Computed values

trigonal Pt₇Ni₂ in P3̄1m, #162, ε_biax = +1.6% in the (112̄0) plane
functional: hybrid DFT (HSE06)
density of states within about 0.2 eV of the Fermi level: 0.500 states/eV per atom
spin polarisation near the Fermi level: -13.02 %
largest spin moment on one atom: 1.498 μB
energy relative to the unstrained cell: 7.640 meV/atom
mean in-plane stress, positive in tension: 5.333 GPa